Computed values

Within r2SCAN+rVV10, PtPbTe (P2₁3) is found to have a shear modulus of 44 GPa and a Young's modulus of 116 GPa.